DFT results

Crystal; Symmetry; Case; Theory; Remark; Result
molybdenum disilicide; No. 139; freestanding 2.27-nm-thick (110)-oriented thin film, 10-layer slab; r2SCAN; -; "relaxed interlayer spacing (layers 1 and 2 from the top) 2.219 Å; relaxed interlayer spacing (layers 2 and 3 from the top) 2.272 Å; relaxed interlayer spacing (layers 3 and 4 from the top) 2.263 Å"
rhenium; No. 194; freestanding 1.12-nm-thick (0001)-oriented thin film, 5-layer slab; r2SCAN; -; "relaxed interlayer spacing (layers 1 and 2 from the top) 2.115 Å; relaxed interlayer spacing (layers 2 and 3 from the top) 2.269 Å; relaxed interlayer spacing (layers 3 and 4 from the top) 2.269 Å"
Sc-Al compound ScAl; No. 221; freestanding 0.84-nm-thick (100)-oriented thin film, 5-layer slab, Al-terminated on both sides; r2SCAN; -; "relaxed interlayer spacing (layers 1 and 2 from the top) 1.534 Å; relaxed interlayer spacing (layers 2 and 3 from the top) 1.724 Å; relaxed interlayer spacing (layers 3 and 4 from the top) 1.724 Å"
hafnium disilicide; No. 63; freestanding 0.73-nm-thick (001)-oriented thin film, 4-layer slab; r2SCAN; -; "relaxed interlayer spacing (layers 1 and 2 from the top) 1.761 Å; relaxed interlayer spacing (layers 2 and 3 from the top) 1.899 Å; relaxed interlayer spacing (layers 3 and 4 from the top) 1.761 Å"
Al-Hf compound Al₃Hf; No. 139; freestanding 1.88-nm-thick (112)-oriented thin film, D022-type, 8 atomic planes; r2SCAN; -; "relaxed interlayer spacing (layers 1 and 2 from the top) 2.325 Å; relaxed interlayer spacing (layers 2 and 3 from the top) 2.352 Å; relaxed interlayer spacing (layers 3 and 4 from the top) 2.349 Å"
Al-Ir compound Al₃Ir; No. 194; freestanding 0.83-nm-thick (101̄0)-oriented thin film, 7-layer slab, Al-terminated on both sides; r2SCAN; -; "relaxed interlayer spacing (layers 1 and 2 from the top) 1.284 Å; relaxed interlayer spacing (layers 2 and 3 from the top) 1.171 Å; relaxed interlayer spacing (layers 3 and 4 from the top) 1.291 Å"
nickel; No. 225; freestanding 1-nm-thick (111)-oriented thin film, 5-layer slab; PBEsol; -; "relaxed interlayer spacing (layers 1 and 2 from the top) 1.974 Å; relaxed interlayer spacing (layers 2 and 3 from the top) 1.999 Å; relaxed interlayer spacing (layers 3 and 4 from the top) 1.999 Å"
niobium arsenide; No. 109; freestanding 1.73-nm-thick (100)-oriented thin film, 10-layer slab; r2SCAN; magnetic here, unlike the bulk, perhaps spuriously; "relaxed interlayer spacing (layers 1 and 2 from the top) 1.667 Å; relaxed interlayer spacing (layers 2 and 3 from the top) 1.770 Å; relaxed interlayer spacing (layers 3 and 4 from the top) 1.724 Å"
titanium nitride; No. 225; freestanding 1.06-nm-thick (100)-oriented thin film, slab of 5 atomic layers, ordered N adlayer (5.6 atoms/nm²) on the top surface; r2SCAN; the adsorbed layer is unstable against desorbing as molecules; "relaxed interlayer spacing (layers 1 and 2 from the top) 2.113 Å; relaxed interlayer spacing (layers 2 and 3 from the top) 2.125 Å; relaxed interlayer spacing (layers 3 and 4 from the top) 2.113 Å"
ditantalum silicide; No. 140; freestanding 0.73-nm-thick (110)-oriented thin film, 7 atomic layers, Ta termination top and bottom, bulk-truncated d_12(Ta–Si) = 0.75 Å; r2SCAN; -; "relaxed interlayer spacing (layers 1 and 2 from the top) 0.181 Å; relaxed interlayer spacing (layers 2 and 3 from the top) 0.958 Å; relaxed interlayer spacing (layers 3 and 4 from the top) 1.377 Å"
HfN; Fm-3m; free-standing 0.65 nm thick (111) film, 5 atomic layers, both faces Hf-terminated; r2SCAN; magnetic here, unlike the bulk, perhaps spuriously; "relaxed interlayer spacing (layers 1 and 2 from the top) 1.336 Å; relaxed interlayer spacing (layers 2 and 3 from the top) 1.274 Å; relaxed interlayer spacing (layers 3 and 4 from the top) 1.274 Å"
zirconium trialuminide; No. 139; freestanding 0.42-nm-thick (110)-oriented thin film, D0₂₃ structure, symmetric 3-layer slab ending in Al layers on each face; r2SCAN; partly reconstructed from the ideal cut; "relaxed interlayer spacing (layers 1 and 2 from the top) 1.306 Å; relaxed interlayer spacing (layers 2 and 3 from the top) 1.306 Å"